## tetragonal AgInGeSe$_{4}$ (space group I-4, no. 82)
HSE06 results
remark: without LO-TO splitting
highest-frequency Γ mode without LO–TO splitting: 281 1/cm